Computed values

| Compound | Symmetry | Case | Functional | Remark | Result |
|---|---|---|---|---|---|
| fcc-Au Σ13 symmetric tilt GB with boundary plane (431) and misorientation axis [1̄11] | - | - | PBEsol + Landauer transport | the same calculation in r2SCAN missed its lab check | specific resistance 0.175 fΩ m²; mean electron reflection probability 13.4 %; Landauer conductance per area 0.7676 ×10¹⁵ S/m² |
| bare W(110) | - | reaction HfCl4 → HfCl3* + Cl* at a full inhibitor layer of C6H6 (bound by C6H6 → C6H5* + ½ H2; 2.7 per nm²), less one molecule per cell,, 1.48 nm² cell | rev-vdW-DF2//r2SCAN+rVV10 | not checked against measurements; its electronic state is in doubt | reaction energy (from the separated reactants to the adsorbed products) -2.52 eV |
| P42/nmc tetragonal ZrO₂, Sc on 6.25% of cation sites, compensating O vacancies on 1.56% of O sites | - | lattice-matched to the polar phase's (111) plane under -2% biaxial strain, own minimum-energy orientation, cation disorder from a single Zr₃₀Sc₂O₆₃ SQS | DFT (PBEsol) | not checked against measurements | computed band gap (counting any defect levels) 3.95 eV |
| amorphous InGa₃Zn₂O₈ capped with amorphous HfO₂ | - | Hf atom (bonded to 6 O at 2.02 to 2.29 Å; 2.2 Å from the defect's centre; 5.0 Å into the amorphous HfO2 from the interface) at an O vacancy (charge +2; 5.8 Å into the amorphous HfO2 from the interface) in a stack | PBEsol ΔSCF on HSE06 geometries | atoms' shifts narrowly missed their lab check; one small model of the interface; the frozen core made Hf's shifts 21% too large in test molecules | core-level Hf 4f binding-energy shift (relative to the same atom without the defect) 0.49 eV; initial-state part of the Hf 4f shift (relative to the same atom without the defect) 0.46 eV; final-state (screening) part of the Hf 4f shift (relative to the same atom without the defect) 0.03 eV |
| elemental silicon (Si) | Fd3̄m | O on an interstitial site at the 90° Lomer dislocation, Burgers vector 1/2⟨110⟩, line along ⟨110⟩, glide plane (001), core structure: 5/7 ring, one defect per 15.4 Å of line | HSE06 on r2SCAN geometries | not checked against measurements; the crystal between the cell's cores is strongly sheared | most stable charge state (at the core, Fermi level at mid-gap) 0.00 e; most stable charge state (in the bulk, Fermi level at mid-gap) 0.00 e |
| amorphous Si3N4 with 4.3 NH2 and 4.3 NH per nm² | - | reaction N-H* + Ru(tmm)(CO)3 → N-Ru(CO)3(tmm·H)* (Ru(tmm)(CO)3 = tricarbonyl(trimethylenemethane)ruthenium) at a full inhibitor layer of dichlorodimethylsilane (bound by SiMe2Cl2 + H* → SiC2H6Cl* + HCl; 2.6 per nm²), less one molecule per cell,, 1.16 nm² cell | rev-vdW-DF2//r2SCAN+rVV10 | not checked against measurements; its edge-sharing tetrahedra may be unusually reactive; one patch of a glass that a learned potential made; the slab has a lower form | reaction energy (from the separated reactants to the adsorbed products) 0.20 eV |
| gas-phase dissociative ionization e⁻ + NHEt → C2H5⁺ + NH + 2 e⁻ | - | parent molecule: ethylaminyl radical | ωB97M-V//ωB97X-D3(BJ) | not checked against measurements | thermochemical threshold energy at 0 K 11.36 eV |
| B2 CuPd | Pm3̄m | - | RPBE | not checked against measurements | Fermi surface area summed over both spins 30.1 Å⁻²; mean Fermi velocity 6.49 ×10⁵ m/s; density of states at the Fermi level 0.714 states/(eV atom) |
| gas-phase dissociative electron attachment e⁻ + Hf(iPr)Cl3 → Hf(iPr)Cl2 + Cl⁻ | - | - | B2GP-PLYP-D3(BJ)//ωB97X-D3(BJ) | not checked against measurements | thermochemical threshold energy at 0 K 2.03 eV |
| dissociation of adsorbed NO into adsorbed N and O on Ru(101̄1) | - | - | harmonic transition-state theory on RPBE//rev-vdW-DF2 | - | log10 of the forward rate constant in s⁻¹ (200 °C) 11.6; log10 of the forward rate constant in s⁻¹ (300 °C) 11.9; log10 of the forward rate constant in s⁻¹ (400 °C) 12.1; log10 of the backward rate constant in s⁻¹ (300 °C, per site at unit coverages) -7.5 |
| one Mg atom on free-standing graphene with a divacancy | - | where it lands, in a periodic sheet of 70 atoms | r2SCAN+rVV10 | - | work function (on the atom's side) 3.86 eV |
| InGaZnO₄ quenched into the amorphous state at 3 K ps⁻¹ | - | O atom (bonded to 2 In, 1 Ga and 1 Zn; 3.43 Å from the defect) at an O vacancy holding two H (charge 0; as two H on metals; the missing O was bonded to 1 In, 1 Ga and 1 Zn; nearest metals Zn at 2.1 Å, In at 2.1 Å, Zn at 2.7 Å, Ga at 3.0 Å and Ga at 3.1 Å) | HSE06 on r2SCAN geometries | such values missed their lab check; a learned potential made the glass | quadrupole coupling C_Q of ¹⁷O 2.21 MHz |
| amorphous SiO₂ with a surface OH concentration of 4.1 × 10¹⁴ cm⁻² | - | etch step (*O)2SiF2 + HF(g) → (*O)SiF3 + *OH (HF breaking the Si-O back bond), initial bond lengths at one Si site: Si–F 1.58 and 1.58 Å, Si–O 1.59 and 1.61 Å, cell area 1.45 nm² | RPBE//r2SCAN+rVV10 | r2SCAN+rVV10 missed its lab check on barriers; one patch of a glass that a learned potential made; one site of one small amorphous model; the surface is metastable, as it has a lower form | activation barrier (from the adsorbed state) 0.64 eV; transition-state energy (relative to the separated reactants) 0.84 eV; reverse barrier 0.92 eV; overall barrier (largest rise from any state to a later one) 0.84 eV |
| gaseous MoSCl⁺ | - | triplet, cation of: chlorosulfidomolybdenum | r2SCAN-D4//ωB97X-D3(BJ) | the singlet is spin-contaminated, so the true gap is probably about twice this | electronic energy of the singlet relative to the triplet 0.28 eV |
| wurtzite Al₀.₆₇Sc₀.₃₃N alloyed with In at 8.33% of the cation sites | - | zero stress, single Al₂₈Sc₁₆In₄N₄₈ SQS, monodomain state | DFT-LDA | not checked against measurements | elastic constant C11 293 GPa; elastic constant C12 153 GPa; elastic constant C13 137 GPa; elastic constant C33 195 GPa; elastic constant C44 92 GPa |
| isolated neutral Cd–Ta atom pair | - | state: lowest found, energy reference: free atoms | scalar-relativistic ωB97M-V | not checked against measurements; lacks spin-orbit coupling, which matters here | interaction energy (1.8 Å apart) 10.37 eV; interaction energy (2 Å apart) 4.970 eV; interaction energy (2.2 Å apart) 2.142 eV; interaction energy (2.4 Å apart) 0.787 eV; interaction energy (2.6 Å apart) 0.170 eV; interaction energy (2.8 Å apart) -0.089 eV |
| H interstitial in amorphous In-Zn-O (In:Zn = 5:1) | - | sample-averaged | HSE06 + transition-state theory with r2SCAN prefactors | a learned potential made the glass; the activation energy is too high, to judge by measurements | activation energy of the defect's diffusivity (charge +1, 100 to 400 °C) 1.17 eV |
| In(C₂H₈N₂)(OH)(H₂O)₃²⁺ (aq) | - | octahedral, singlet, ligand bound by 2 amine N; ligand, in any protonation state: ethylenediamine | ωB97M-V/SMD//B3LYP-D4 with 12 explicit outer waters | - | total intrinsic atomic orbital charge on the outer waters 0.36 e |
| amorphous 5:1:3 indium-gallium-zinc oxide | - | O atom (bonded to 3 In; 3.31 Å from the defect) at an O vacancy holding one H (charge +1; as H on metal; the missing O was bonded to 3 In and 1 Zn; nearest metals In at 2.0 Å, In at 2.4 Å, In at 2.5 Å, Zn at 2.9 Å and In at 3.4 Å) | HSE06 on r2SCAN geometries | such values missed their lab check; a learned potential made the glass; the structure isn't a minimum in HSE06 | quadrupole coupling C_Q of ¹⁷O 6.73 MHz |
| H interstitial in amorphous In-Zn-O (In:Zn = 2:1) | - | q = +1, hydroxyl, r(O–Zn) = 1.98 Å, r(O–In) = 2.10 Å, r(H···O) = 1.75 Å for the next-nearest O | r2SCAN meta-GGA | a learned potential made the glass; this method's wavenumbers just missed their lab check | harmonic O-H stretch wavenumber 3108 cm-1; O-H bond length 0.996 Å; Bader charge of H 0.63 e |
| CH₂CC(a) → CHCC(a) + H(a) on the Mo(321) facet | - | - | harmonic transition-state theory on rev-vdW-DF2 | this method missed its lab check on barriers | log10 of the forward rate constant in s⁻¹ (200 °C) 8.8; log10 of the forward rate constant in s⁻¹ (300 °C) 9.5; log10 of the forward rate constant in s⁻¹ (400 °C) 10.0; log10 of the backward rate constant in s⁻¹ (300 °C, per site at unit coverages) 3.9 |
| amorphous 1:3:2 indium-gallium-zinc oxide | - | Zn atom (bonded to 4 O; 3.35 Å from the defect) at interstitial H (charge -1; as a hydroxyl; nearest metals Ga at 2.5 Å, Zn at 2.5 Å, Ga at 2.6 Å, In at 3.0 Å and Zn at 3.4 Å) | HSE06 on r2SCAN geometries | such values missed their lab check; a learned potential made the glass; metals trap two of the electrons, and in HSE06 such forms are almost never as stable as charge +1 | quadrupole coupling C_Q of ⁶⁷Zn -9.3 MHz |
| Cl at the asymmetric 52.2° grain boundary (3 4̄ 0)/(2 1̄1 10) (Σ75) in fcc Cu | - | lowest arrangement found, 4.17 solute atoms per nm² | r2SCAN + Landauer transport | this method missed its lab check on pure metals' clean boundaries; the solute changed the boundary's structure | specific resistance added to the clean boundary's 0.608 fΩ m²; specific resistance 0.804 fΩ m²; mean electron reflection probability 48.4 %; Landauer conductance per area 0.6025 ×10¹⁵ S/m² |
| dissociative electron attachment to gas-phase SnCl₄ yielding Cl⁻ and SnCl₃ | - | - | ωB97M-V//ωB97X-D3(BJ) | not checked against measurements | thermochemical threshold energy at 0 K -0.03 eV |